{"compound": "monoclinic HfO2(001) between Ti3AlC(001) electrodes", "system": "Ti atom (bonded to 2 C at 2.12 to 2.17 Å, 1 O at 2.13 Å and 2 Al at 2.78 to 2.92 Å; bonded to the added C; in the electrode's outer plane) at interstitial C (0.5 Å outside the electrode's outer plane) in a stack", "method": "r²SCAN ΔSCF", "remark": "atoms' shifts narrowly missed their lab check; one small model of the interface; the stack's own moments are left out", "Ti 2p CLS vs. the same atom with the defect absent [eV]": 0.04}